DFT results

We ran PBE0-D3(BJ)//ωB97X-D3(BJ) on Ni(OH)⁻ formation through loss of neutral OH in DEA to gaseous Ni(OH)$_{2}$ (remark: not checked against measurements; a ground state's spin is unsure) and found that its 0 K thermochemical threshold energy is 2.95 eV.
When the gas-phase dissociative electron attachment e⁻ + Si(NH2)(OMe) → Si(NH2)⁻ + OCH3 is calculated with B2GP-PLYP-D3(BJ)//ωB97X-D3(BJ) (remark: not checked against measurements; a ground state's spin is unsure), the 0 K thermochemical threshold energy is 4.65 eV.
When the gas-phase dissociative electron attachment e⁻ + Hf(EtCp)(NMe2) → Hf(EtCp) + NMe2⁻ is calculated with B2GP-PLYP-D3(BJ)//ωB97X-D3(BJ) (remark: not checked against measurements; spin-contaminated), the 0 K thermochemical threshold energy is 3.52 eV.
When the gas-phase ion-pair formation e⁻ + SnFCl2 → SnFCl⁺ + Cl⁻ + e⁻ is calculated with B2GP-PLYP-D3(BJ)//ωB97X-D3(BJ) (remark: not checked against measurements), the 0 K thermochemical threshold energy is 8.57 eV.
We ran r2SCAN-D4//ωB97X-D3(BJ) on the gas-phase dissociative electron attachment e⁻ + WO(NMe2) → WO⁻ + NMe2 (remark: not checked against measurements) and found that its 0 K thermochemical threshold energy is 2.70 eV.
We ran CCSD(T)//ωB97X-D3(BJ) on the gas-phase dissociative electron attachment e⁻ + AlF3(OMe2) → AlF2(OMe2) + F⁻ (remark: not checked against measurements) and found that its 0 K thermochemical threshold energy is 3.85 eV.
We ran ωB97M-V//ωB97X-D3(BJ) on the gas-phase electron-impact dissociative ionization GeClBr + e⁻ → Br⁺ + GeCl + 2e⁻ (remark: not checked against measurements) and found that its 0 K thermochemical threshold energy is 15.09 eV.
When the gas-phase dissociative electron attachment e⁻ + InMe2(OPh) → InMe2⁻ + OPh is calculated with B2GP-PLYP-D3(BJ)//ωB97X-D3(BJ) (remark: not checked against measurements; spin-contaminated), the 0 K thermochemical threshold energy is 1.87 eV.
We ran PBE0-D3(BJ)//ωB97X-D3(BJ) on the W⁻ + OH channel in DEA to W(OH) in the gas phase (remark: not checked against measurements; includes a large, rough spin-orbit shift; a ground state's spin is unsure) and found that its 0 K thermochemical threshold energy is 3.32 eV.
When the gas-phase dissociative electron attachment e⁻ + Te(tBu)F → TeF + tBu⁻ is calculated with PBE0-D3(BJ)//ωB97X-D3(BJ) (remark: not checked against measurements), the 0 K thermochemical threshold energy is 2.28 eV.
When the gas-phase electron-impact dissociative ionization e + WCl$_{5}$(OH$_{2}$) → WCl$_{5}$⁺ + H$_{2}$O + 2e is calculated with PBE0-D3(BJ)//ωB97X-D3(BJ) (remark: not checked against measurements), the 0 K thermochemical threshold energy is 9.14 eV.
We ran ωB97M-V//ωB97X-D3(BJ) on dissociative electron ionisation of an isolated AuO molecule into Au⁺, neutral O and 2 outgoing electrons (remark: not checked against measurements; includes a large, rough spin-orbit shift) and found that its 0 K thermochemical threshold energy is 11.06 eV.
When the gas-phase dissociative electron attachment e⁻ + GaH2(NMe2) → GaH(NMe2) + H⁻ is calculated with r2SCAN-D4//ωB97X-D3(BJ) (remark: not checked against measurements), the 0 K thermochemical threshold energy is 2.69 eV.
When the fragmentation of gaseous AsCl$_{2}$(NCO) into AsCl$_{2}$ and NCO⁻ upon electron capture is calculated with B2GP-PLYP-D3(BJ)//ωB97X-D3(BJ) (remark: not checked against measurements), the 0 K thermochemical threshold energy is -0.24 eV.
When the gas-phase dissociative electron attachment e⁻ + MoMeCl → MoCl + CH3⁻ is calculated with B2GP-PLYP-D3(BJ)//ωB97X-D3(BJ) (remark: not checked against measurements), the 0 K thermochemical threshold energy is 2.37 eV.
We ran PBE0-D3(BJ)//ωB97X-D3(BJ) on the gas-phase dissociative ionization e⁻ + SnMeEt → SnEt⁺ + CH3 + 2 e⁻ (remark: not checked against measurements) and found that its 0 K thermochemical threshold energy is 9.01 eV.
We ran r2SCAN-D4//ωB97X-D3(BJ) on dissociative electron ionisation of isolated SeCl(NCO) (products: SeCl, NCO⁺, 2 e⁻) (remark: not checked against measurements) and found that its 0 K thermochemical threshold energy is 14.14 eV.
We ran PBE0-D3(BJ)//ωB97X-D3(BJ) on the gas-phase dissociative ionization e⁻ + SiF2(OMe) → SiF2⁺ + OCH3 + 2 e⁻ (remark: not checked against measurements) and found that its 0 K thermochemical threshold energy is 13.44 eV.
We ran B2GP-PLYP-D3(BJ)//ωB97X-D3(BJ) on electron-impact dissociative attachment of TeCl(NCO) gas forming Te(NCO) and Cl⁻ (remark: not checked against measurements) and found that its 0 K thermochemical threshold energy is -1.03 eV.
When the gas-phase ion-pair formation e⁻ + IrMeCl → IrCl⁻ + CH3⁺ + e⁻ is calculated with PBE0-D3(BJ)//ωB97X-D3(BJ) (remark: not checked against measurements; a ground state's spin is unsure), the 0 K thermochemical threshold energy is 10.83 eV.
We ran r2SCAN-D4//ωB97X-D3(BJ) on the gas-phase dissociative electron attachment e⁻ + GeMe(NH2)2 → GeMe(NH2)⁻ + NH2 (remark: not checked against measurements) and found that its 0 K thermochemical threshold energy is 1.82 eV.
We ran r2SCAN-D4//ωB97X-D3(BJ) on the gas-phase dissociative ionization e⁻ + TiCl2(NMe2)2 → TiCl2(NMe2) + NMe2⁺ + 2 e⁻ (remark: not checked against measurements; a ground state's spin is unsure; the ion is taken intact, though it has a lower isomer) and found that its 0 K thermochemical threshold energy is 11.81 eV.
We ran ωB97M-V//ωB97X-D3(BJ) on the gas-phase dissociative ionization e⁻ + TiCpCl2 → TiCl2 + Cp⁺ + 2 e⁻ (remark: not checked against measurements; unsure, as CCSD(T) disagrees) and found that its 0 K thermochemical threshold energy is 12.26 eV.
When the gas-phase dissociative electron attachment e⁻ + AlH2(OMe) → AlH2 + OCH3⁻ is calculated with r2SCAN-D4//ωB97X-D3(BJ) (remark: not checked against measurements), the 0 K thermochemical threshold energy is 3.26 eV.